We ran r2SCAN+rVV10 on CsHf2Zr2N5 (space group R-3m) and found that its shear modulus is 98 GPa and its Young's modulus is 247 GPa.
When RbTi4GeO2Te2 (space group P4/mmm) is calculated with DFT (r2SCAN), the shear modulus is 33 GPa and the Young's modulus is 86 GPa.